Computed values

compound	symmetry	case	functional	remark	result
wurtzite AlN	P63mc	Hg on Al's site, charge -1	r²SCAN	-	average Bader charge of 4 N atoms 2.2 Å from the defect center -2.13 e; average Bader charge of 9 Al atoms 3.1 Å from the defect center 2.40 e; net Bader charge of one nitrogen atom located 3.2 Å from the centre of the defect -2.39 e; net Bader charge of one aluminum atom located 3.2 Å from the centre of the defect 2.40 e
(0001) surface of β-Si3N4 with NH2 and NH coverages of 6.0 and 6.0 nm⁻²	-	N atom (in C6H19HfN4; bonded to 2 C and Hf; one of 2 alike) of the adsorbed product of the step N-Hf(NEtMe)3* + N2H4 → N-Hf(NEtMe)2(NHNH2)* + HNEtMe (earlier: Hf(NEtMe)4 binds at N-H and loses NEtMe as HNEtMe), at a coverage of 0.67/nm²	r2SCAN on r2SCAN+rVV10 geometries	the product may have lower forms	net Bader charge of the nitrogen atom in the ground state -1.26 e; Bader atomic charge q(N) in the core-hole final state, hole charge counted -1.19 e; Bader electrons gained by the adsorbate upon core-hole creation (overestimates the charge transfer) 0.16; spread of initial-state N 1s binding-energy shifts over like sites (maximum minus minimum) 0.28 eV
clean (110) surface of tungsten	-	N atom (in C2H6N; bonded to 2 C, and to 2 W of the surface) of the adsorbed product of the step Ti(NMe2)4 → Ti(NMe2)3* + NMe2*, at a coverage of 0.88/nm²	r2SCAN on r2SCAN+rVV10 geometries	the product may have lower forms	net Bader charge of the nitrogen atom in the ground state -1.24 e; Bader atomic charge q(N) in the core-hole final state, hole charge counted -1.21 e; Bader electrons gained by the adsorbate upon core-hole creation (overestimates the charge transfer) 0.60
GaN	-	iridium in an interstitial position (Ir_i), charge +1, atom: N with 1 Ir at 1.81 Å and 2 Ga at 1.87 to 1.94 Å, 1.8 Å from the defect	r²SCAN	-	net Bader charge on N in the ground state -1.16 e; N Bader charge variation ΔQ with respect to the perfect lattice 0.45 e
(101) surface of α-cristobalite SiO2 with a single-silanol density of 4.9 nm⁻²	-	N atom (in C8H20MoN3; bonded to C and Mo; accepting an H bond from O; one of 2 alike) of the adsorbed product of the step O-Mo(NtBu)2(NMe2)* + NH3 → O-Mo(NtBu)2(NH2)* + HNMe2 (earlier: Mo(NtBu)2(NMe2)2 binds at O-H and loses NMe2 as HNMe2), at a coverage of 0.61/nm²	r2SCAN on r2SCAN+rVV10 geometries	the product may have lower forms	net Bader charge of the nitrogen atom in the ground state -1.13 e; Bader atomic charge q(N) in the core-hole final state, hole charge counted -1.05 e; Bader electrons gained by the adsorbate upon core-hole creation (overestimates the charge transfer) 0.19; spread of initial-state N 1s binding-energy shifts over like sites (maximum minus minimum) 0.35 eV
hydroxylated monoclinic HfO2(-111), with 2.3 terminal OH and 2.3 bridging OH per nm²	-	N atom (bonded to 2 H and C, and to Hf of the surface; donating an H bond to O) of intact adsorbed BuNH2, coverage 0.76 per nm²	r2SCAN on r2SCAN+rVV10 geometries	-	net Bader charge of the nitrogen atom in the ground state -1.28 e; Bader atomic charge q(N) in the core-hole final state, hole charge counted -1.27 e; Bader electrons gained by the adsorbate upon core-hole creation (overestimates the charge transfer) 0.18
clean (111) surface of rhodium	-	N atom (in C6H18N3Sn; bonded to 2 C and Sn) of reacted Sn(NMe2)4 (split into C6H18N3Sn (on Rh) and C2H6N (on Rh)), at a coverage of 1.01/nm²	r2SCAN on r2SCAN+rVV10 geometries	other products may be lower; the hole is probably overscreened in this small cell; a charge-transfer final state, so the main line may lie higher	Bader atomic charge q(N) in the core-hole final state, hole charge counted -1.18 e; Bader electrons gained by the adsorbate upon core-hole creation (overestimates the charge transfer) 0.80
hydroxylated monoclinic ZrO2 (-111) facet with 4.5 μ-OH groups per nm²	-	N atom (in C6H4N3; bonded to 2 N, and to Zr of the surface) of reacted benzotriazole (split into C6H4N3 (on Zr) and H (on O)), at a coverage of 0.75/nm²	r2SCAN on r2SCAN+rVV10 geometries	other products may be lower	net Bader charge of the nitrogen atom in the ground state -0.26 e; Bader atomic charge q(N) in the core-hole final state, hole charge counted -0.49 e; Bader electrons gained by the adsorbate upon core-hole creation (overestimates the charge transfer) 0.19
bare Mo(110)	-	N atom (bonded to 2 C and Ti) of intact adsorbed Ti(NMe2)4, coverage 0.89 per nm²	r2SCAN on r2SCAN+rVV10 geometries	the hole is probably overscreened in this small cell; a charge-transfer final state, so the main line may lie higher	Bader atomic charge q(N) in the core-hole final state, hole charge counted -1.18 e; Bader electrons gained by the adsorbate upon core-hole creation (overestimates the charge transfer) 0.78
gaseous methyl isocyanide (CNMe)	-	N atom (bonded to 2 C), isolated molecule	r2SCAN on r2SCAN+rVV10 geometries	-	net Bader charge of the nitrogen atom in the ground state -1.55 e; Bader atomic charge q(N) in the core-hole final state, hole charge counted -1.22 e
TiN(111)/o-Hf0.5Zr0.5O2/TiN(111) capacitor with 5.6 excess O atoms/nm²	-	N atom (bonded to 6 Ti at 2.04 to 2.10 Å; 3.0 Å from the defect's centre; 1.1 Å into the electrode from the electrode's outer plane that the polarization points towards) at O on N's site (1.1 Å into the electrode from the electrode's outer plane that the polarization points towards) in a stack	r²SCAN	one small model of the interface; the oxide has a head-to-head domain wall	ground-state net Bader charge on the nitrogen atom -1.93 e
bare amorphous InGaZnO4	-	N atom (bonded to 2 C and Zr) of intact adsorbed Zr(NMe2)4, coverage 0.86 per nm²	r2SCAN on r2SCAN+rVV10 geometries	one small patch, and a learned potential made the glass; partly dissociated, with a bond stretched by over 18%	net Bader charge of the nitrogen atom in the ground state -1.29 e; Bader atomic charge q(N) in the core-hole final state, hole charge counted -1.21 e; Bader electrons gained by the adsorbate upon core-hole creation (overestimates the charge transfer) 0.25